According to DFT (PBEsol), the (100) surface of ScCo2BSi [I4mm] (3.6 Å film) has a surface energy γ of 2.7 J/m².
At the DFT (PBEsol) level, neutral H_i in Au7Bi [Fm-3m] (32-atom cell) shows an electronic density of states near the Fermi level (within about 0.4 eV) of 0.322 states/eV per atom.